Computed values

DFT-r2SCAN run on Bi2Mg16Cd7Te23 (space group P1), (010) surface (remark: may be polar) finished: surface energy per unit area = 0.34 J m⁻²
DFT-r2SCAN run on Rh4Mg8Sr3(111) surface (space group Fm-3m) finished: surface energy per unit area = 0.77 J m⁻²
DFT-r2SCAN run on Hf3Sc2CO2(0001) surface (space group P6_3/mmc) finished: surface energy per unit area = 1.81 J m⁻²
DFT-r2SCAN run on K3BaTcSb3F24 (space group Pmm2), (101) surface finished: surface energy per unit area = 0.21 J m⁻²
DFT-r2SCAN run on OsReWZr3Si3(001) surface (space group Pm) finished: surface energy per unit area = 2.83 J m⁻²
DFT-r2SCAN run on Zn6As3Br2Cl(110) surface (space group I2_12_12_1) finished: surface energy per unit area = 0.35 J m⁻²
DFT-r2SCAN run on Cu12Sr3RbO16(201) surface (space group C2/m) finished: surface energy per unit area = 0.62 J m⁻²
DFT-r2SCAN run on Ac3BC2N(110) surface (space group P2/m) finished: surface energy per unit area = 0.73 J m⁻²
r2SCAN+rVV10 run on CdY2Se4(111) surface (space group Pnma) finished: surface energy per unit area = 0.72 J m⁻²
DFT-r2SCAN run on Ga2IrLa6(0001) surface (space group P-62m) finished: surface energy per unit area = 0.85 J m⁻²
DFT-r2SCAN run on BeCdSi2As4 (space group I-4), (102) surface finished: surface energy per unit area = 0.76 J m⁻²
DFT-r2SCAN run on VWMnFe3Al2 (space group R3m), (01-18) surface, no spin finished: surface energy per unit area = 3.27 J m⁻²
DFT-r2SCAN run on Ag2SiSe3(110) surface (space group Imm2) finished: surface energy per unit area = 0.20 J m⁻²
DFT-r2SCAN run on ZnCd2O3(101) surface (space group Imm2) finished: surface energy per unit area = 1.17 J m⁻²
DFT-r2SCAN run on Sc4SeS2(10-14) surface (space group R-3m) finished: surface energy per unit area = 0.95 J m⁻²
DFT-r2SCAN run on Hf2Al3La2NaO12(110) surface (space group I4_1/acd) (remark: perhaps lowered by a distortion) finished: surface energy per unit area = 2.48 J m⁻²